Simulation summary

- monoclinic HfZrS$_{2}$Te$_{2}$ (P2/m): LDA (remark: doubtful: it includes the strain energy of another functional's geometry) formation energy -1.23 eV per atom
- tetragonal Ru$_{4}$Ir$_{4}$Ni (I4/mmm): SevenNet-l3i5 (machine-learned potential) formation energy 0.03 eV per atom
- TmVO4 (I41/a): GGA-PBEsol formation energy -2.86 eV per atom
- monoclinic Hf$_{5}$CN$_{4}$ (C2/m): r²SCAN formation energy -1.78 eV per atom
- monoclinic Hf$_{2}$TiVTe$_{8}$ (C2/m): r²SCAN+D3(BJ) formation energy -0.79 eV per atom
- monoclinic Rb$_{3}$BAs$_{2}$ (C2/c): r²SCAN+D4+SOC (remark: doubtful: it includes the strain energy of another functional's geometry) formation energy -0.48 eV per atom
- CoRuCu10 (Cm): HSE formation energy 0.10 eV per atom
- rhombohedral MgZr$_{2}$N (R3m): LDA (remark: doubtful: it includes the strain energy of another functional's geometry) formation energy -1.07 eV per atom
- VNi6Si (P4/mmm): PET-OMat-S (machine-learned potential) formation energy -0.33 eV per atom
- RbBe2F5 (C2): r²SCAN+D3(BJ) formation energy -3.44 eV per atom
- TiCo5Al4 (P4/mmm): GGA-PBEsol formation energy -0.59 eV per atom
- orthorhombic Mn$_{3}$Fe$_{2}$Co$_{6}$Ge (Imm2): r²SCAN formation energy -0.23 eV per atom
- monoclinic Ag$_{3}$O$_{4}$ (P2$_{1}$/c): r²SCAN (remark: doubtful: two programs disagree under PBEsol) formation energy -0.14 eV per atom
- tetragonal Sr$_{2}$MnO$_{3}$F (P4/nmm): r²SCAN (remark: not the ground state) formation energy -3.01 eV per atom
- cubic Ca$_{6}$Mg$_{2}$O (Fm-3m): HSE (remark: doubtful: it includes the strain energy of another functional's geometry) formation energy -0.63 eV per atom
- monoclinic Ti$_{6}$C$_{3}$S$_{2}$ (C2/m): GGA-PBEsol formation energy -1.16 eV per atom
- monoclinic NbPtS$_{2}$Se$_{2}$ (Pm), atomically thin sheet, number of layers: 1: r²SCAN+D3(BJ)+SOC (remark: doubtful: it includes the strain energy of another functional's geometry) formation energy -0.59 eV per atom
- tetragonal Ti$_{2}$MoNi (P4/mmm): optB88-vdW (remark: doubtful: it includes the strain energy of another functional's geometry) formation energy -0.31 eV per atom
- monoclinic IrInO$_{4}$ (P2/c): HSE (remark: doubtful: it includes the strain energy of another functional's geometry) formation energy -0.89 eV per atom
- orthorhombic Cs$_{2}$CaI$_{3}$Cl (Immm): GGA-PBEsol formation energy -1.92 eV per atom
- triclinic Sr$_{4}$Ca$_{6}$PdIr$_{3}$ (P1): r²SCAN+D3(BJ)+SOC (remark: doubtful: it includes the strain energy of another functional's geometry) formation energy -0.26 eV per atom
- Ca2TiGeO6 (I4/m): GGA-PBEsol formation energy -2.83 eV per atom
- Ge2SbSe3 (P21/m): rVV10 formation energy -0.14 eV per atom
- rhombohedral Ca$_{3}$Ag$_{7}$Zn$_{2}$ (R-3m): r²SCAN+D3(BJ) formation energy -0.22 eV per atom